DFT results

According to HSE, bismuth oxysulfide (Bi2O2S) (Fmmm) has a density of 9.148 g/cm³, a mean distance to the nearest neighbour of 2.477 Å and a mean distance from S to its 22 nearest neighbours of 3.541 Å.
At the r²SCAN level, Rb2PdH6 (Fm-3m) (under uniaxial strain of -1.6% in the [110] direction) shows a density of 3.058 g/cm³, a mean distance to the nearest neighbour of 1.937 Å, a shortest distance from Pd to its first shell of neighbours of 1.629 Å, a longest distance from Pd to its first shell of neighbours of 1.629 Å and a mean transverse strain of 0.460 %.